Computed values

Ru(EtCp)2 adsorbed on diamond(100)-(2×1), with one H on each dimer atom, not dissociated, surface concentration 0.99E14 cm-2; r2SCAN+rVV10 (remark: not checked against measurements); adsorption energy, defined as E(adsorbate/surface) − E(surface) − E(free adsorbate): -0.79 eV